First-principles data

Within PBEsol, the Zn_{Li} defect (site 2 of 2) in wurtz-kesterite Li2CoSnS4 (1 in 8) is found to have a total magnetization of the cell of 11 Bohr magnetons and a largest atomic spin magnetic moment of 2.038 Bohr magnetons.
Within SOGGA, the neutral V_{F} defect in RbClF (space group I4/mmm, #139) (30-atom cell) is found to have a total magnetization of the cell of 1 Bohr magnetons and a largest atomic spin magnetic moment of 0.442 Bohr magnetons.
Within r2SCAN, the Ge_{Ta} defect in potassium tantalate (space group C2/m, #12) (1 in 6) is found to have a total magnetization of the cell of 1 Bohr magnetons and a largest atomic spin magnetic moment of 0.687 Bohr magnetons.
Cd substituting for In in In2AsBi (space group I-42d) (1 in 16) was studied in mBEEF (remark: doubtful), where its total magnetization of the cell equals 0.459 Bohr magnetons and its largest atomic spin magnetic moment equals 0.043 Bohr magnetons.